DFT results

rhombohedral Mg1 Na2 S5 Sc2 (R3m) by HSE06 → calculated E_g 2.28 eV
tetragonal Ge1 Na2 O5 V1 (P4/nmm) by HSE06 → maximum local magnetic moment 0.71 μ_B, net magnetization 0.00 T, energetic preference for ferromagnetism over the lowest-lying alternative ordering -1 meV per magnetic atom